Calculated properties

gas-phase ligand exchange SiH(N(CH3)2)3 + AlCl3 → SiHCl(N(CH3)2)2 + Al(N(CH3)2)Cl2; collision-limit rate theory on ωB97M-V//ωB97X-D3(BJ) (remark: not checked against measurements; no saddle was found, and the real rate may be far lower; the pair may be trapped as a complex; a second search found a slower path, over a saddle); log10 of an upper limit on the rate constant (cm³ molecule⁻¹ s⁻¹) at 100 °C in the high-pressure limit -10.1; log10 of an upper limit on the rate constant (cm³ molecule⁻¹ s⁻¹) at 200 °C in the high-pressure limit -9.9; log10 of an upper limit on the rate constant (cm³ molecule⁻¹ s⁻¹) at 300 °C in the high-pressure limit -9.8; log10 of an upper limit on the rate constant (cm³ molecule⁻¹ s⁻¹) at 400 °C in the high-pressure limit -9.7
the reaction H2* → 2 H* on Ru(10-15) precovered with 1.8 dmpd per nm², 1.69 nm² cell, dmpd: 2,4-dimethylpentadienyl; rev-vdW-DF2 (remark: this method missed its lab check on clean surfaces' barriers; an adsorbed state may be short-lived; it may split as it lands); forward barrier E$_{a}$,fwd, referenced to the adsorbed reactant 0.00 eV
F-terminated Si(100)-(2×1) (one F per dimer atom), etch step (*Si)2(*SiF)SiF → the surface without it + SiF2(g) (SiF2 leaving, with its neighbour's F; doped with As; As in place of a subsurface Si, two bonds from the site), 1.18 nm² supercell; r2SCAN+rVV10 (remark: for the first to leave a perfect terrace; for very heavy doping, and the dopant's effect is uncertain by about 0.1 eV); dipole moment change Δμ$_{z}$ per cell (z pointing out of the surface, after minus before the step, any volatile product removed) 0.11 e Å
zinc-blende boron nitride, migration of the Mg$_\text{B}$–v$_\text{B}$ pair, path: the lowest for long-range travel, charge -4; PBEsol (remark: the pair may not be bound; not checked against measurements); lowest eigenvalue of the saddle-point elastic dipole tensor relative to the orientation-averaged ground state (positive for lattice expansion) -10.2 eV; intermediate principal component of the activation elastic dipole, saddle point minus orientation-averaged ground state (positive if it expands the crystal) -3.0 eV; ΔP$_{max}$, largest principal elastic dipole of the transition state after subtracting the orientation-averaged ground-state dipole (positive for dilatation of the crystal) 16.7 eV
SiO$_{2}$(101) (α-cristobalite, single SiOH: 4.9 nm⁻²), O atom (in Cl2HOV; bonded to H and V; donating an H bond to O) of the adsorbed product of the step O-VCl3* + H2O → O-VCl2(OH)* + HCl (earlier: VCl4 binds at O-H and loses Cl as HCl), 0.61 nm⁻² coverage; HSE06 ΔSCF on r2SCAN+rVV10 geometries (remark: not checked against measurements; the product may have lower forms); oxygen 1s core-electron binding energy shift (ΔCEBE) from O bonded to 2 H in gaseous H$_{2}$O -2.39 eV
corundum (aluminum(III) oxide), C$_\text{Al}$–Zn$_\text{Al}$ center, charge -1, spin 1/2, about C1 symmetry, nucleus: Al with 6 O at 1.75 to 2.12 Å, 3.09 Å from the atom with the most spin; HSE06 (remark: the isotropic part lacks core polarization); ²⁷Al isotropic hyperfine coupling constant 16.7 MHz; ²⁷Al dipolar hyperfine coupling b (A$_{∥}$ = a$_{iso}$ + 2b) 1.53 MHz
amorphous InGaZnO$_{4}$ quenched at 270 K/ps, O atom (neighbours Zn at 2.03 Å (which has 5 O), In at 2.09 Å (4 O), Zn at 2.20 Å (5 O), In at 2.21 Å (6 O); 3.37 Å from the defect) at an O vacancy holding one H (charge 0; as H on metal; the missing O was bonded to 1 In, 1 Ga and 2 Zn; nearest metals Ga at 1.8 Å, Zn at 1.9 Å, Zn at 2.2 Å, In at 2.4 Å and Zn at 3.4 Å); HSE06 on r2SCAN geometries (remark: not checked against measurements; a learned potential made the glass; it may ionize in a larger cell; this form is never the stable one in HSE06); oxygen-17 isotropic hyperfine coupling (HFC) -36.1 MHz; smallest-magnitude principal value of the ¹⁷O hyperfine tensor -26.4 MHz; intermediate-magnitude principal value of the ¹⁷O hyperfine tensor -26.6 MHz; oxygen-17 principal hyperfine parameter A of largest magnitude -55.3 MHz
polar Pca2₁ HfO$_{2}$ containing La on 6.25% of cation sites together with compensating O-site vacancies on 1.56% of O sites, epitaxially strained to the (111) plane of the polar phase at +2% biaxial strain, in its own lowest-energy orientation, single Hf$_{30}$La$_{2}$O$_{63}$ SQS; r2SCAN+rVV10 (remark: not checked against measurements); energy relative to the polar orthorhombic Pca2_1 film 0.0 meV per formula unit
the reaction Rh(hfac)(CO)2* + O* → Rh(hfac)(CO)* + CO2* on Rh(111) precovered with 7.6 O per nm², 1.57 nm² cell, hfac: hexafluoroacetylacetonate; RPBE//rev-vdW-DF2 (remark: the layer rearranges into a higher form than its reference, and a lower one may exist; the layer has a lower arrangement that the search missed; the search may have missed a lower arrangement of the layer; the barrier may be too low, as DFT didn't follow the whole path; DFT didn't follow the whole path); energy barrier measured from the isolated adsorbed reactants 1.42 eV
Au(111) (clean surface), ordered monolayer of the carboxylic acid C7H6O2 (R-COOH → RCOO* + ½ H2, R = phenyl), molecules packed at 4.58 per nm², 2 to a cell; rev-vdW-DF2 (remark: this kind of calculation missed its lab check; such tilts were far too large; without the herringbone reconstruction); mean chain tilt from the substrate normal 7 degrees
hafnium zirconate (HfZrO$_{4}$) [Pc], Ta$_\text{Hf}$–H$_\text{i}$ center, polar orthorhombic phase, Hf and Zr in alternate (001) planes, charge +1, spin 1/2, about C1 symmetry, nucleus: O with 1 Ta at 2.05 Å, 1 Zr at 2.15 Å, 1 Hf at 2.17 Å and 1 H at 2.18 Å, 2.05 Å from the atom with the most spin; DD-PBE0 on HSE06 geometries (remark: this charge is never the stable one); ¹⁷O isotropic hyperfine coupling constant 3.85 MHz; ¹⁷O anisotropic HFCC A$_{aniso}$ (A∥ = A$_{iso}$ + 2A_aniso) -3.92 MHz; ¹⁷O quadrupolar coupling constant C$_{Q}$ 2.52 MHz; net spin within the atom's Voronoi cell 0.038 electrons
monoclinic hafnium(IV) oxide [P2$_{1}$/c], point defect Ba$_\text{Hf}$, -1 charge state, S = 1/2, symmetry close to C1; PBEsol on HSE06 geometries (remark: this charge is never the stable one); total net spin on barium atoms 0.03 electrons; total net spin on hafnium atoms -0.01 electrons; total net spin on oxygen atoms 0.98 electrons
bixbyite diindium trioxide, point defect Ag$_\text{In}$, at the In site with 6 O neighbors (average distance 2.18 Å), spin moment 1 μB in the +1 charge state and 0 μB in the 0 charge state, with the 0 charge state in a metastable structure; r2SCAN; ΔQ (+1/0) 2.18 amu^½ Å; max. atomic displacement, +1/0 0.25 Å
amorphous In-Ga oxide (In:Ga = 1:1), O atom (bonded to 2 In and 1 Ga; 2.79 Å from the defect) at interstitial H (charge -1; as H on metal; nearest metals In at 1.7 Å, Ga at 2.7 Å, In at 2.8 Å, Ga at 2.8 Å and Ga at 3.4 Å); LAK on r2SCAN geometries (remark: such values missed their lab check; a learned potential made the glass; usually not the lowest form at this charge); oxygen-17 quadrupolar coupling C_Q 4.56 MHz
aluminium nitride (AlN), Ga$_\text{Al}$–Hf$_\text{Al}$ center, energetically preferred configuration in each charge state; r2SCAN (remark: not checked against measurements); lowest principal value of the defect elastic dipole, q = -1, Fermi energy at the valence-band maximum (expansion positive) 11.1 eV; middle eigenvalue of the elastic dipole tensor, charge state -1, E$_{F}$ at the valence band maximum (positive for lattice expansion) 25.8 eV; largest principal value of the elastic dipole tensor in charge state -1 with the Fermi level at the VBM (positive for lattice expansion) 27.8 eV
interstitial O atom in the vicinity of the a-SiO$_{2}$/a-InGaZnO$_{4}$ interface, 1.2 Å into the amorphous InGaZnO4 from interface 1, bonded to 1 In + 1 O at charge +2, bonded to 2 Ga + 1 In at charge -2; HSE06 (remark: one site in one model; the glass itself may hold the carrier; the defect moves or rebonds away from this site; not converged with the cell's size; this method missed its lab check); (0/-2) charge transition level above the a-InGaZnO$_{4}$ VBM 1.97 eV; trap depth below the conduction band of amorphous InGaZnO$_{4}$, 0/-2 transition 0.65 eV; (0/-2) charge transition level above the a-SiO$_{2}$ VBM 2.35 eV; trap depth below the conduction band of amorphous SiO$_{2}$, 0/-2 transition 5.13 eV
a-In–Ga–Zn–O with cation ratio In:Ga:Zn = 2:1:3, In atom (neighbours O at 2.07, 2.22, 2.24 and 2.29 Å; H at 1.78 Å; nearest metal In at 3.29 Å; 1.78 Å from the defect) at an O vacancy holding two H (charge +2; as one H on metal and a hydroxyl; the missing O was bonded to 3 In and 1 Zn; nearest metals In at 2.0 Å, Zn at 2.3 Å, In at 2.4 Å, In at 2.8 Å and Zn at 2.8 Å); HSE06 ΔSCF on r2SCAN geometries (remark: not checked against measurements; a learned potential made the glass; without the cell's charged background, about 0.2 eV higher per unit of positive charge); In 3d binding energy relative to the average for indium in the defect-free film 0.39 eV
MgZnO2 [Pmc21], Ga on Mg's site, an ordered alloy, with the pure elements as reservoirs; r2SCAN with HSE06 band edges (remark: not checked against measurements); formation energy with the Fermi level at midgap 0.74 eV; q minimizing the formation energy E$_{f}$(q) at E$_{F}$ = E$_{g}$/2 above the VBM 1 e
adsorbate-free Mo (110) facet, C atom (bonded to 2 H and O, and to 2 Mo of the surface) of intact adsorbed HCHO, 0.89 nm⁻² coverage; r2SCAN ΔSCF on r2SCAN+rVV10 geometries; E$_{B}$(C 1s) (E$_{F}$ = 0, calibrated to one experimental line) 285.25 eV
monoclinic ZrO2 [P21/c], Se on O's site, on the O site with 4 Zr neighbours at a mean 2.21 Å, net spin 0 μB at charge +6 and 1 μB at charge +5, in a metastable form at charge +6; r2SCAN (remark: it has rearranged away from the named sites; one charge is never the lowest (negative U); an unsure charge correction; this method missed its lab check); (+6/+5) transition level above the valence band 0.02 eV; (+6/+5) transition level below the conduction band 4.14 eV
intergranular diffusion of molybdenum along the Σ3(111)[1-10] symmetrical tilt boundary of bcc tungsten; r2SCAN (remark: this method missed its lab check); segregation energy referenced to the solute's lowest-energy site in bulk W (negative values favor segregation) -0.13 eV
polar Pca2₁ Hf$_{0.5}$Zr$_{0.5}$O$_{2}$ containing Sr on 3.12% of cation sites together with compensating O-site vacancies on 1.56% of O sites, (111) thin film, in-plane biaxial strain -2%, one Zr$_{16}$Hf$_{15}$SrO$_{63}$ quasirandom supercell, homogeneous ferroelectric switching along the Pbcm path in which O²⁻ penetrates the cation planes; r2SCAN (remark: not checked against measurements); energy barrier for polarization reversal 142.2 meV per formula unit; relative energy of the reversed state (initial state = 0, dopants not redistributed) -0.1 meV per formula unit; switched charge density along c divided by two (P$_{s}$) 64.6 μC/cm2
amorphous Si$_{40}$O$_{70}$ (SiOₓ, x = 1.75), reaction Si-O + HBr → Si-Br + H-O of one molecule with one Si-O bond, one typical 1.63 Å bond, attacked Si coordination: 3 O + 1 Si, leaving O coordination: 2 Si, angle at leaving O: 147°; r2SCAN on r2SCAN+rVV10 geometries (remark: the same calculation in r2SCAN+rVV10 missed its lab check on reaction energies; the glass is a bond-switching model; the attacked bond doesn't fully break); energy of reaction from the separated gas molecule and glass, negative when energetically favored 1.53 eV
gaseous SeOBr2, name: dibromooxoselenium; binary-encounter-Bethe (BEB) theory on Hartree-Fock orbitals with an ωB97M-V threshold (remark: this method missed its lab check); maximum total electron-impact ionization cross section 11.9 Å²